Computed values

When tetragonal CuZrSc (I4mm) is calculated with DFT-r2SCAN, the plasma frequency is 3.25 eV, the rms Fermi velocity is 2.71 ×10⁵ m/s, the resistivity times mean free path is 15.1 ×10⁻¹⁶ Ω m², the lowest plasma frequency is 2.25 eV, the highest plasma frequency is 3.65 eV and the resistivity times mean free path along best axis is 12.1 ×10⁻¹⁶ Ω m². When orthorhombic PaLiGeS4 (Imma) is calculated with DFT-HSE06, the computed band gap is 1.72 eV. We ran DFT-r2SCAN on trigonal PaS2O8F (P-3m1) and found that its electrons per atom (filled shells, O 2p) is 4.7, its band centre from the valence band top (filled shells, O 2p) is -2.91 eV, its electrons per atom (filled shells, F 2p) is 5.4 and its band centre from the valence band top (filled shells, F 2p) is -3.27 eV. We ran DFT-r2SCAN on tetragonal SnGa2Zn2 (I4/mmm) and found that its reflectance (450 nm) is 83 %, its reflectance (550 nm) is 84 %, its reflectance (633 nm) is 83 % and its reflectance (650 nm) is 83 %. When Ti(HAsO4)2·H2O (P21/c) is calculated with r²SCAN+rVV10, the energy above hull is 0.0 meV/atom, the cohesive energy is 4.50 eV/atom and the density is 3.43 g/cm³. Experiment gives it a density of 3.34 g/cm³ (α). We ran r²SCAN+U on monoclinic CoBaTeO6 (C2) and found that its Neel temperature is 3.5 K, its mean field temperature is 5.0 K, its Curie Weiss temperature is -2.5 K, its magnon bandwidth is 3.2 meV, its fastest magnon speed is 1.2 km/s and its slowest magnon speed is 0.63 km/s. When triclinic NaPH (P1) is calculated with DFT-r2SCAN, the hole mass (at 18° from [11−1]) is 1.4 m_e, the hole mass (at 2° from [1−11]) is 3.4 m_e and the hole mass (at 5° from [1−1−1]) is 5.0 m_e. We ran DFT-r2SCAN on trigonal SrZnO2 (strontium zinc oxide) (P3_121) and found that its mean Bader charge (Sr) is 1.59 e, its mean Bader charge (Zn) is 1.21 e and its mean Bader charge (O) is -1.40 e. When monoclinic PuSc2Rb3S6 (C2/m) is calculated with r²SCAN+rVV10, the electrons per atom (filled shells, S 3p) is 4.9 and the band centre from the valence band top (filled shells, S 3p) is -2.88 eV. We ran DFT-r2SCAN on tetragonal IrRh4Fe5 (P4/mmm) and found that its resistivity times mean free path along worst axis is 13.6 ×10⁻¹⁶ Ω m² and its spin polarisation of current is 55 %. When monoclinic ordered VIrGe0.5Si0.5 (Pm) is calculated with DFT-r2SCAN, the electron mass (along [101]) is 0.45 m_e, the electron mass (along [10−1]) is 0.48 m_e and the electron mass (along b) is 0.48 m_e. When orthorhombic GaRh2Zr2 (Immm) is calculated with DFT-r2SCAN, the interband ε2 (0.5 eV) is 57, the interband ε2 (0.75 eV) is 44, the interband ε2 (1 eV) is 35, the interband ε2 (1.25 eV) is 26, the interband ε2 (1.5 eV) is 24 and the interband ε2 (2 eV) is 16. We ran r²SCAN+rVV10 on Rb3Ac2ScS6 (C2/m) and found that its electrons per atom (filled shells, S 3p) is 4.9 and its band centre from the valence band top (filled shells, S 3p) is -1.06 eV. We ran DFT-r2SCAN on orthorhombic IrLa2 (Pnma) and found that its nearest neighbours (La–Ir) is 2.64 Å. When orthorhombic Cu2ScY (Amm2) is calculated with DFT-r2SCAN, the volume is 19.6 Å³/atom. We ran DFT-r2SCAN on monoclinic PdSb (palladium antimonide) (P2_1/m) and found that its permittivity at 633 nm (ε1) is -14 and its permittivity at 633 nm (ε2) is 20.